| Crystal | Space group | System | Theory | Remark | Substitution energy [eV] |
|---|---|---|---|---|---|
| In₂Ga₃Sb₅ | F222 | sulfur substitutional on antimony (next to 4 Ga and 2 Sb), 1 of 15 replaced | r²SCAN+SOC | doubtful: it includes the strain energy of another functional's geometry | -0.48 |
| Mg₂Sc₂Ir₄B | I4/mmm | aluminum substitutional on magnesium, 1 of 8 replaced | HSE06 | - | -0.87 |
| Ru₃Cu₈ | C2/m | cobalt substitutional on ruthenium (next to 11 Cu and 1 Ru), 1 of 9 replaced | MACE-MPA-0 (machine-learned potential) | - | -0.35 |
| γ-MoC | - | zinc substitutional on molybdenum, 1 of 18 replaced | HSE06 | - | 4.67 |
| Pd₂Zn₃ | R3̄m | mercury substitutional on zinc (next to 6 Pd and 8 Zn), 1 of 21 replaced | HSE06 | - | 0.86 |
| Ba₂Mg₆Ge₃ | P31m | silicon substitutional on germanium, 1 of 9 replaced | SevenNet-0 (machine-learned potential) | - | 0.50 |
| CsRbSnI₆ | F4̄3m | iron substitutional on tin, 1 of 4 replaced | PBEsol | doubtful | 1.67 |
| TiAl₂ | I4₁/amd | antimony substitutional on titanium, 1 of 8 replaced | r2SCAN | - | 2.96 |
| Lu2TiSiO7 | Cm | N substituting for O (site 3 of 5), 1 in 21 | HSE06 | doubtful: it includes the strain energy of another functional's geometry | 5.29 |
| Cr₄AlB₆ | Cmmm | germanium substitutional on aluminum, 1 of 4 replaced | r²SCAN+rVV10 | - | 1.59 |
| Sc₄SeS₃ | Cmmm | chlorine substitutional on sulfur (site 1 of 2), 1 of 12 replaced | LDA | doubtful: it includes the strain energy of another functional's geometry | 1.77 |
| Sr₂NbN₃ | C2/c | hafnium substitutional on niobium, 1 of 4 replaced | r²SCAN+D3(BJ)-ATM | - | 1.23 |
| NbRuCo₄ | F4̄3m | tantalum substitutional on niobium, 1 of 4 replaced | rVV10 | doubtful: it includes the strain energy of another functional's geometry | -0.13 |
| Ta₂NbW₃ | C2/m | molybdenum substitutional on tantalum (site 2 of 3), 1 of 12 replaced | HSE06 | - | -0.11 |
| Sr₂HfPt₄Ge₃ | C222 | gold substitutional on platinum (site 1 of 3), 1 of 12 replaced | PBEsol | - | 0.71 |
| Hf₂PdCu₂ | P4/mbm | cadmium substitutional on palladium, 1 of 6 replaced | HSE06 | - | 1.00 |
| Cd₂Ge₂P₃As | C2 | silicon substitutional on arsenic, 1 of 4 replaced | MACE-MPA-0 (machine-learned potential) | - | 0.75 |
| Au6Cu5 | Immm | Cd substituting for Au (next to 5 Au and 6 Cu), 1 in 18 | HSE06 | - | -0.17 |
| InGa2 | Fd-3m | Hg substituting for In, 1 in 8 | r²SCAN+rVV10 | doubtful | 0.07 |
| cubic Laves phase NbCr₂ | - | gallium substitutional on chromium, 1 of 16 replaced | PBEsol | - | -0.71 |
| WAl₅ | P6₃22 | iridium substitutional on aluminum (site 3 of 3), 1 of 30 replaced | LDA | doubtful: it includes the strain energy of another functional's geometry | -0.76 |
| Ba₅P₄ | Cmce | potassium substitutional on barium (14-fold site), 1 of 20 replaced | PBEsol | - | 1.31 |
| Sr₂CaO₃ | Fddd | scandium substitutional on calcium, 1 of 4 replaced | BLYP | doubtful: it includes the strain energy of another functional's geometry | 0.97 |
| AcAlS3 | C2/m | As substituting for S (next to 2 Al), 1 in 18 | r²SCAN+rVV10 | - | 3.08 |